DFT results

formula & space group & functional & frequency of the most intense IR-active phonon [cm^-1] & I_IR of the strongest band [km/mol] & ΣI_IR [km/mol] & highest LO frequency of the IR-active modes [cm^-1] \\
\hline
CdBeSe2 & I-42d & r2SCAN & 470 & 639 & 1455 & 503 \\
Y2Cu2O5 & C2/m & r2SCAN and HSE06 & 525 & 968 & 6330 & 723 \\